Simulation summary

monoclinic hafnium(IV) oxide, S_{O}-W_{Hf} associate, charge +1, spin 1/2, on the O site with 4 Hf at a mean 2.20 Å, about C1 symmetry, nucleus: Hf with 6 O at 2.00 to 2.36 Å and 1 S at 2.48 Å, 3.77 Å from the atom with the most spin | DD-PBE0 on HSE06 geometries | net spin within the atom's Voronoi cell: 0.009 electrons